BiInSe3, ultrathin sheet, +1.6% equibiaxial in-plane strain; PBE+D4 (remark: doubtful); electron affinity 5.15 eV
SnScSbTe4, sheet; BLYP (remark: doubtful); electron affinity 3.71 eV
W2S3Se, sheet; DFT-r2SCAN (remark: doubtful); electron affinity 3.51 eV
InSbSeTe2, ultrathin sheet; RPBE+D3 (remark: doubtful); electron affinity 4.21 eV